First-principles data

Crystal; Space group; System; Theory; Remark; Result
rhombohedral graphite (C); -; S_C, 1/64 substitution; HSE06 hybrid DFT; doubtful: it includes the strain energy of another functional's geometry; substitution energy 3.92 eV
CaCu4In8; C2/m; neutral Cu_In (10-fold site), 26-atom supercell; GGA-PBEsol; -; electronic density of states near the Fermi level (within about 0.4 eV) 0.326 states/eV per atom
Cd3Hg2S2Te3; Cm; -; PET-OMat-S (machine-learned potential); -; ΔHf -0.34 eV/atom
HfTe4; C2/c; Br_Te, 1/24 substitution; r2SCAN meta-GGA; -; electronic density of states near the Fermi level (within about 0.4 eV) 0.223 states/eV per atom
Gd2Si2O7; P21/c; (010) surface, 16.5 Å film; GGA-PBEsol; -; ionization potential 6.14 eV
LiNaO2Zn; C2/m; -; HISS; -; calculated lowest direct band-gap energy E_dir 4.270 eV
9R-BaO3Ru; R-3m; F_O (site 2 of 2), 1/18 substitution; GGA-PBEsol; -; substitution energy -0.68 eV
CHfSZr; P-6m2; N_C, 1/8 substitution; SOGGA; doubtful: it includes the strain energy of another functional's geometry; substitution energy -1.45 eV
orthorhombic CuO2Sr; -; Lu_Sr, 1/8 substitution; r2SCAN meta-GGA; -; "unit-cell parameter a 3.541 angstrom; b 16.02 angstrom; cell length c 3.936 angstrom; average of the 7 shortest interatomic distances from the doping site 2.371 angstrom; change in cell volume per atom -2.081 %"
GeHfTe (100) surface; P4/nmm; 3.8 Å slab; HSE06 hybrid DFT; doubtful: it includes the strain energy of another functional's geometry; E_surf 0.79 J m-2
Ni3GeS4; I-42m; Al substituting for Ni (site 1 of 2), 1 in 12; GGA-PBEsol; -; substitution energy -0.89 eV
ε-Cu3Sn (001) surface; Pmmn; 4.8 Å slab; HSE06 hybrid DFT; doubtful; E_vac − EF 4.49 eV
CHf4N (010) surface; Cmmm; 3.8 Å slab; MACE-MPA-0 (machine-learned potential); -; E_surf 1.99 J m-2
MgP2; Pna2_1; -; HSE06 hybrid DFT; -; "calculated largest eigenvalue gap in the neighborhood of the Fermi level 2.078 eV; calculated energy gap between occupied and unoccupied states 2.078 eV"
Al4As6BIn; P3m1; Sn_As (site 4 of 6), 1/24 substitution; HSE06 hybrid DFT; -; calculated energy gap between occupied and unoccupied states 0.000 eV
BaSrGa2Al2; P4mm; neutral Ga vacancy (site 2 of 2), 24-atom cell; HSE06 hybrid DFT; -; electronic density of states near the Fermi level (within about 0.4 eV) 0.357 states/eV per atom
La2Pd2Zn; C2/m; -; HSE06 hybrid DFT; -; electronic density of states near the Fermi level (within about 0.4 eV) 0.566 states/eV per atom
NbVFe2; P4/mmm; -; GGA-PBEsol; -; "unit-cell parameter a 2.791 angstrom; cell length c 6.401 angstrom; ρ 8.510 g/cc; ⟨dNN⟩ 2.470 angstrom; separation of the closest pair of atoms 2.393 angstrom"
Br2Sn; Pnma; neutral Br_i, Sn-rich case, periodic cell with 24 atoms; DFT-LDA; doubtful: it includes the strain energy of another functional's geometry; E_f 1.98 eV
Rb2SnTe5; Fmmm; -; HSE12; -; "calculated largest eigenvalue gap in the neighborhood of the Fermi level 1.402 eV; calculated energy gap between occupied and unoccupied states 1.402 eV"
SnSeS; -; sheet; GGA-PBEsol; doubtful: the cell and its end members may not have kept one structure; ΔE_mix vs. isostructural 2D SnS2 and 2D SnSe2 5.736 meV/atom
ordered Cs0.75Rb0.25MgP; I4mm; -; PET-OMat-S (machine-learned potential); -; ΔHf -0.63 eV/atom
BBe2FO3; R-3c; N_O, 1/18 substitution; r2SCAN meta-GGA; -; "calculated largest eigenvalue gap in the neighborhood of the Fermi level 3.894 eV; calculated energy gap between occupied and unoccupied states 2.434 eV"
Zr2PtPdCu2In2; P-4m2; neutral Zr-on-Pd antisite, 32-atom cell; GGA-PBEsol; -; electronic density of states near the Fermi level (within about 0.4 eV) 0.539 states/eV per atom